Compound	Case	Theory	Remark	Result
Ta(110) (clean surface)	surface Ta atom (bonded to H and 10 Ta; level with the adsorbate-free surface's top heavy atom; one of 3 alike) beside reacted GeH4 (split into GeH (on Ta) and 3 × H (on Ta)), θ = 0.81 nm⁻²	r²SCAN ΔSCF on r²SCAN+rVV10 geometries	its lab check passed, but had no case like this; other products may be lower	Ta 4f7/2 core-level binding energy (CLBE, Fermi-level reference, aligned to one measured peak) 21.87 eV; Ta 4f7/2 core-level shift with respect to the substrate line 0.31 eV; initial-state component of the Ta 4f7/2 binding energy shift with respect to the substrate line 0.40 eV; final-state component of the Ta 4f7/2 CLS (referenced to the substrate line) -0.09 eV
clean, distorted cubic TaN(100) surface	surface Ta atom (bonded to 5 N, and to N of the adsorbate; 0.6 Å below the adsorbate-free surface's top heavy atom; one of 2 alike) beside intact adsorbed SiH2(NHtBu)2, θ = 0.65 nm⁻²	RPBE ΔSCF on r²SCAN+rVV10 geometries	its lab check passed, but had no case like this; the thin slab distorts; the surface is metastable, as it has a lower form; the slab is probably too thin, so it may be 0.4 eV off; its calibration, in a metal, may not carry over	Ta 4f7/2 core-level binding energy (CLBE, Fermi-level reference, aligned to one measured peak) 23.65 eV